Calculated properties

compound & symmetry & case & measured & functional & remark & result \\
\hline
N4 Ta1 Ti3 & No. 221 & neutral vacancy on the tantalum sublattice, Ta-rich & - & r²SCAN & - & unrelaxed defect formation energy 2.02 eV; net magnetic moment change Δμ 0.0 Bohr magnetons \\
Cr2B & Fddd & (111) surface, ending in Cr over 2 Cr & Cr2B (Fddd): work function 2.46 eV (extrapolated to 0 K from linear high-temperature dependence) & r²SCAN & - & workfunction 3.81 eV \\
wurtzite GaN & P63mc & C on N's site next to interstitial F & - & r²SCAN & C_N–F_i can rearrange into a lower defect & metastable acceptor ionization energy (1−/0) 1.71 eV; metastable trap level E$_t$ − E$_v$ (2−/1−) 0.93 eV \\
Cr3 Cu2 Ge1 S8(01$\bar{1}$2) & No. 166 & top layer Cr$_2$S$_4$, then Cu & - & r²SCAN & - & workfunction 5.79 eV \\
Ba1 In2 O4 & No. 11 & interstitial oxygen & - & r2SCAN with HSE06 band edges & - & number of unpaired electrons (q = +2) 0.00; number of unpaired electrons (q = +1) 1; number of unpaired electrons (q = 0) 0.00; number of unpaired electrons (q = -1) 1; number of unpaired electrons (q = -2) 0.00 \\
Cu1 S4 Sb1 Sn1(011) & No. 74 & top layer a half layer of Sn, then Cu & - & r²SCAN & - & Sn surface-atom displacement along the outward normal, referenced to the slab center -0.03 angstrom \\
Bi13 O20(100) & No. 197 & top layer 2 O, then Bi$_2$O$_2$, from the bulk band edges & - & HSE06 & - & conduction band minimum below the vacuum level 3.77 eV \\
In1 S3 Si1(10$\bar{1}$3) & No. 162 & top layer S, then S, a half layer of Si, S, In, S and S & - & r2SCAN+rVV10 & - & E$_{surf}$ 0.33 J/m^2 \\
trigonal BiF$_3$(10$\bar{1}$1) & - & top layer F, then a half layer of F, a half layer of F and Bi, from the bulk band edges & - & r²SCAN & - & conduction band minimum below the vacuum level 2.62 eV \\
Ag1 Ca1 Sb1 & No. 62 & substitutional lithium impurity at the calcium site, in the growth that favours it most & - & r2SCAN with HSE06 band edges & Its formation energy is below zero at every Fermi level, so either the crystal takes up this defect in bulk, or a competing phase that would limit it isn't listed & E$_f$(q = 0, E$_F$ = E$_{VBM}$) -0.17 eV; E$_f$(q = -1, E$_F$ = E$_{VBM}$) -0.16 eV \\
half-Heusler MnIrSb & F-43m & (100) surface, ending in half a plane of Ir over MnSb & - & r²SCAN & - & E$_{surf}$ 1.57 J/m^2 \\
Ca5SnTe6 & C2/m & (10-1) surface, ending in Ca5SnTe6 over Ca5SnTe6, from the bulk band edges & - & r2SCAN+rVV10 & - & ionization energy 4.66 eV \\
B3 BeTe & - & substitutional fluorine impurity at the tellurium site & - & r2SCAN with HSE06 band edges & - & emission FWHM at 300 K for hole capture in charge state 0 0.37 eV \\
Be1 Cd2 O3 & No. 36 & substitutional lithium impurity at the cadmium site, in the growth that favours it most & - & r2SCAN with HSE06 band edges & - & E$_f$(q = +1, E$_F$ = E$_{VBM}$) 1.17 eV; E$_f$(q = 0, E$_F$ = E$_{VBM}$) 1.29 eV; E$_f$(q = -1, E$_F$ = E$_{VBM}$) 2.00 eV \\
As1 La1 Te1(101) & No. 62 & top layer LaTe, then Te & - & r2SCAN+rVV10 & - & La surface-atom displacement along the outward normal, referenced to the slab center -0.28 angstrom; Te surface-atom displacement along the outward normal, referenced to the slab center 0.10 angstrom \\
CaIn2F8 & C2/m & O on F's site, site 8j at 0.14 0.19 0.32 & - & r2SCAN with HSE06 band edges & further charges may be stable & emission FWHM at 300 K for hole capture in charge state -1 0.80 eV \\
Ba1 F6 Mg1 Ni1(10$\bar{1}$1) & No. 163 & top layer F, then Ba, from the bulk band edges & - & r2SCAN+U & - & ionization energy 6.94 eV \\
ordered ZnSe$_{0.5}$S$_{0.5}$ & No. 160 & hydrogen at an interstitial site, in the growth that favours it most & - & r2SCAN with HSE06 band edges & - & E$_f$(q = +1, E$_F$ = E$_{VBM}$) 0.74 eV; E$_f$(q = -1, E$_F$ = E$_{VBM}$) 4.06 eV \\
B2 Ge1 Mg2 Rh5(110) & No. 127 & top layer a half layer of Ge, then MgRh$_2$ & - & r²SCAN & - & Ge surface-atom displacement along the outward normal, referenced to the slab center -0.22 angstrom \\
Ti$_5$Al$_2$C$_3$ MAX phase & - & aluminum–titanium anti-site defect pair, charge: 0 & - & r²SCAN & - & formation energy of a close antisite pair 3.06 eV \\
Al18 Mg3 Ta2(110) & No. 227 & top layer Mg$_2$Al$_{0.5}$ (out of Mg$_2$TaAl$_4$), then 3 Al & - & r²SCAN & - & workfunction 4.10 eV \\
Al2 C1 S1 & No. 122 & substitutional nitrogen impurity at the carbon site & - & HSE06 & - & trap level E$_t$ − E$_v$ (0/1+) 2.48 eV; donor ionization energy (0/1+) 0.05 eV \\
wurtzite AlN & No. 186 & substitutional magnesium impurity at the aluminum site next to a substitutional silicon impurity at the aluminum site & - & HSE06 & - & pair binding energy ((Mg$_{Al}$-Si$_{Al}$)$^{1+}$ from Mg$_{Al}^{0}$ + Si$_{Al}^{1+}$, positive means attraction) 0.22 eV; pair binding energy ((Mg$_{Al}$-Si$_{Al}$)$^{0}$ from Mg$_{Al}^{1-}$ + Si$_{Al}^{1+}$, positive means attraction) 0.67 eV \\
Ru1 Se4 Ta1(013) & No. 31 & top layer Se, then Se, TaSe$_2$ (out of Ta$_2$Se$_2$), Se, RuSe, Ta, Se and Ru$_2$Se and, on the other side, top layer Se, then Se, Se, Ta (out of Ta$_2$Se$_2$), Se, Ru, Se, TaSe and Se & - & r2SCAN+rVV10 & - & average surface energy 0.34 J/m^2; half the trace of the mean surface stress tensor (tensile positive) 0.3 N/m \\
As4 Se8 Si1 & No. 216 & selenium-on-arsenic antisite, in the growth that favours it most & - & r2SCAN+rVV10 with HSE06 band edges & - & E$_f$(q = +1, E$_F$ = E$_{VBM}$) 0.47 eV; E$_f$(q = 0, E$_F$ = E$_{VBM}$) 1.07 eV; E$_f$(q = -1, E$_F$ = E$_{VBM}$) 1.86 eV \\
Ni$_{0.875}$Sn$_{0.125}$O & No. 225 & randomly mixed alloy & - & r2SCAN+U & - & ⟨d$_{NN}$(Ni–O)⟩ 2.13 angstrom; ⟨d$_{NN}$(Sn–O)⟩ 2.36 angstrom \\
ScAlO$_3$ perovskite & No. 62 & scandium vacancy diffusion, ion charge: 3, path: the easiest that leads in all three directions & - & r2SCAN on a learned potential's paths & - & migration barrier E$_m$ for 3D percolation 3.61 eV \\
Cr1 Fe6 Ge1(101) & No. 123 & top layer a half layer of Fe, then 2 Fe and 2 Fe and, on the other side, top layer a half layer of Fe, then CrGe & - & r²SCAN & - & average surface energy 2.16 J/m^2; half the trace of the mean surface stress tensor (tensile positive) 1.2 N/m \\
H1 O4 Rb1 S1 & No. 7 & lithium at an interstitial site, in the growth that favours it most & - & r2SCAN with HSE06 band edges & further charges may be stable & E$_f$(q = +1, E$_F$ = E$_{VBM}$) -1.54 eV; E$_f$(q = 0, E$_F$ = E$_{VBM}$) 2.83 eV \\
P1 Pd1 Sr1(10$\bar{1}$2) & No. 194 & top layer PdP, then 2 Sr & - & r²SCAN & - & E$_{surf}$ 0.86 J/m^2 \\
F2 O3 Te2(001) & No. 2 & top layer F, then OF, from the bulk band edges & - & HSE06 & - & ionization energy 8.00 eV \\
Ni$_{1.5}$Co$_{1.5}$V$_2$O$_8$ & No. 64 & randomly mixed alloy & - & r2SCAN+U & - & average volume per atom 10.9 Å3/atom \\